Computed values

Q: What does r2SCAN meta-GGA give for orthorhombic Ba₂GaGe (Amm2)?
A: The theoretical energy gap is 0.00 eV.